Compound  System  Method  Remark  A_iso(¹⁷O) [MHz]  Principal ¹⁷O HFCC (smallest in magnitude) [MHz]  Intermediate-magnitude principal value of the ¹⁷O hyperfine tensor [MHz]  Principal ¹⁷O HFCC (largest in magnitude) [MHz]
a-InGaZnO4 at a low density of 4.75 g/cm³  O atom (neighbours Ga at 1.85 Å (which has 3 O), Ga at 1.88 Å (4 O), In at 2.16 Å (5 O); 3.07 Å from the defect) at an O vacancy (charge +1; the missing O was bonded to 1 In and 2 Ga; nearest metals Ga at 1.9 Å, In at 2.2 Å, Ga at 2.6 Å, Zn at 3.2 Å and Zn at 3.3 Å)  HSE06 on r2SCAN geometries  not checked against measurements; a learned potential made the glass; this form is never the stable one in HSE06  -65.2  -56.6  -57.0  -82.0